At the r²SCAN level, a Si dangling bond (backed by three O) near the interface of SiO2 on Si0.5Ge0.5(001) strained to Si (3.6 Å into the amorphous SiO2 from interface 2, total charge 0, reaction: Si• + HF → Si-F + H) (remark: one path at one site in one model; the released atom ends up bonded, not free; not checked against measurements) shows an energy of the initial state relative to the neutral dangling bond alone and HF in the gas of -0.45 eV and a reaction energy from separated reactants to separated products of -1.05 eV.

According to r2SCAN+rVV10, an As dangling bond (back-bonded to two Ga) near the Al2O3/As-terminated GaAs(001) interface (0.7 Å into the GaAs from interface 1, the upper As-terminated (001) face of GaAs against Al2O3, total charge 0, reaction: among the atoms of As• + HF, a step that breaks As-As, O-Al and F-H and forms As-H, As-As and Al-F) (remark: one path at one site in one model; may include a change elsewhere in the stack; the start was held apart, and is no minimum; not checked against measurements) has an energy of the initial state relative to the neutral dangling bond alone and HF in the gas of -0.43 eV.